HISS predicts that the (10-10) surface of Y3PdIn2Al3 [P-62m] (18.5 Å film) has a vacuum work function of 3.63 eV. SG4 predicts that Pd7In (100) [I4/mmm] (3.9 Å thick layer) has a vacuum work function of 4.91 eV. DFT-PBEsol predicts that LaPtGe3 (100) [I4mm] (6.7 Å thick layer) has a vacuum work function of 4.07 eV. BEEF-vdW gives Ta6Nb (100) [C2/m] (15.4 Å thick layer) a vacuum work function of 4.29 eV. WC predicts that TaSi (001) [P213] (10.0 Å thick layer) has a vacuum work function of 4.16 eV. MS1 predicts that YRu2 (10-10) [P63/mmc] (13.5 Å thick layer) has a vacuum work function of 2.95 eV. vdW-DF gives ordered Ba0.75Sr0.25 (100) [C2/m] (6.1 Å thick layer) (remark: doubtful) a vacuum work function of 0.50 eV. DFT-PBEsol predicts that Sc3GeTe2 (010) [C2/c] (12.0 Å thick layer) has a vacuum work function of 3.68 eV. DFT-PBEsol gives SmAsTe (010) [Pnma] (8.1 Å thick layer) a vacuum work function of 4.05 eV. HISS gives a sheet of WSnS2Se2 [Cm] (3 layers) (remark: doubtful) a vacuum work function of 6.19 eV. DFT (LDA) gives the (100) surface of Ca2Ir2Ni [Immm] (4.3 Å film) a vacuum work function of 2.86 eV. DFT (LDA) gives C40 NbSi2 (0001) [P6222] (6.6 Å thick layer) a vacuum work function of 4.32 eV. When NbSi2 (P6222) is measured, the work function is 4.34 eV. DFT-r2SCAN predicts that Ba3IrO7 (100) [P4/mbm] (3.9 Å thick layer) has a vacuum work function of 4.62 eV. DFT-PBEsol gives the (110) surface of W2Rh3Zn [P4/mmm] (7.8 Å film) a vacuum work function of 4.81 eV. rev-vdW-DF2 gives tetragonal YSi2 (110) (8.3 Å thick layer) a vacuum work function of 4.06 eV. Measurements on YSi2 (phase not stated) find a work function of 3 eV. DFT-r2SCAN predicts that a (110) slab of Hf2NbGa (~7 Å thick, outermost Ga replaced by Zn) has a vacuum work function of 4.33 eV. DFT-PBEsol predicts that L12 Fe3Ge (111) (8.3 Å thick layer) has a vacuum work function of 4.79 eV. r2SCAN+SOC gives Ca2PdAu (110) [Fm-3m] (5.0 Å thick layer) a vacuum work function of 2.58 eV. DFT-PBEsol gives a (11-20) slab of Sc2SiS (slab thickness ca. 7 Å, Miller indices {110} in the underlying cubic lattice, Y substitution at the outermost Sc positions) a vacuum work function of 3.59 eV. DFT (LDA) gives the (11-20) surface of YO [R-3m] (10.7 Å film) a vacuum work function of 2.85 eV. r2SCAN+SOC predicts that the (100) surface of SrRuP [P4/nmm] (8.0 Å film) has a vacuum work function of 3.44 eV. HISS predicts that Hf4O (010) [Fdd2] (13.9 Å thick layer) has a vacuum work function of 3.41 eV. MS-B86bl predicts that LaYNi2Ge4 (110) [Amm2] (4.4 Å thick layer) has a vacuum work function of 3.58 eV. DFT-HSE06 gives the (100) surface of BaSrAu4 [Immm] (4.7 Å film) (remark: doubtful) a vacuum work function of 3.59 eV. DFT-HSE06 predicts that TaAs (10-10) [P63/mmc] (8.7 Å thick layer) has a vacuum work function of 4.37 eV. AM05 gives YFeSi (100) [P4/nmm] (12.0 Å thick layer) a vacuum work function of 3.11 eV. vdW-DF gives the (110) surface of TaFeRhZn [F-43m] (10.6 Å film) a vacuum work function of 4.47 eV. DFT-PBEsol predicts that BaMgCuAs2 (100) [I-4m2] (4.2 Å thick layer) has a vacuum work function of 3.98 eV. DFT-PBEsol gives ordered W1.5Mo1.5Al (10-10) [R32] (10.1 Å thick layer) a vacuum work function of 4.45 eV. optB86b-vdW gives PdAg3 (100) [Pmmn] (11.6 Å thick layer) a vacuum work function of 4.84 eV. r2SCAN+D3(BJ) gives TiVRuSn (110) [F-43m] (8.9 Å thick layer) a vacuum work function of 4.34 eV. vdW-DF3-opt2 gives a 2D slab of HfZrNbS6 [P312] (2 monolayers) a vacuum work function of 5.63 eV.